Computed values

With r2SCAN meta-GGA, we obtain for rhombohedral Sc8P3Te4S (R-3m) a wavelength (dip in reflectance) of 460 nm and a reflectance (dip in reflectance) of 29 %.

Calculations on orthorhombic Sr3CdBr8 (C222) with r2SCAN + SOC yield a valence spin splitting of 0.00 meV, a valence spin splitting coefficient α of 0.09 eV Å and a conduction spin splitting of 0.00 meV.